PBE0-D3(BJ)//ωB97X-D3(BJ) run on Cl⁻ production by DEA to gas-phase MoOFCl with MoOF as the neutral fragment (remark: not checked against measurements) finished: 0 K thermochemical limit for the reaction = 0.80 eV
PBE0-D3(BJ)//ωB97X-D3(BJ) run on the gas-phase dissociative ionization e⁻ + HfCl2(OMe) → HfCl2 + OCH3⁺ (rearranged) + 2 e⁻ (remark: not checked against measurements) finished: 0 K thermochemical limit for the reaction = 12.55 eV
PBE0-D3(BJ)//ωB97X-D3(BJ) run on gas-phase ion-pair formation e⁻ + AlH2(OtBu) → AlH(OtBu)⁺ (rearranged) + H⁻ + e⁻ (remark: not checked against measurements) finished: 0 K thermochemical limit for the reaction = 9.41 eV
B2GP-PLYP-D3(BJ)//ωB97X-D3(BJ) run on gas-phase dissociative ionization e⁻ + WF5(OiPr) → WF5 + OiPr⁺ (rearranged) + 2 e⁻ (remark: not checked against measurements) finished: 0 K thermochemical limit for the reaction = 9.85 eV